{"compound": "δ-MoN-type MoN(0001) covered by Au(111)", "method": "r2SCAN+rVV10", "work of separation [J/m²]": 1.87, "work of adhesion (at most twice the metal's surface energy) [J/m²]": 1.87, "spacing [Å]": 1.73}